Calculated properties

When IrGa$_{4}$Al (I4/mcm) is calculated with PET-OMat-S (machine-learned potential), the formation energy is -0.3 eV/atom.

When Hf substituting for Ta (site 1 of 2) in Ta4InC2P (P-6m2) (1 in 16) is calculated with MACE-MPA-0 (machine-learned potential), the substitution energy is -0.7 eV.

When a Te dopant on a Se site in La$_{2}$AsSe (P4/mmm) (1 out of 8) is calculated with DFT (PBEsol), the substitution energy is 1.1 eV.

When the (11-20) surface of Y2NiZnO6 (R-3) (8.1 Å film) is calculated with hybrid DFT (HSE06), the mean distance to the nearest neighbour is 1.930 Å, the distance between the film's outermost nuclei is 7.315 Å and the shortest distance between two atoms is 1.772 Å.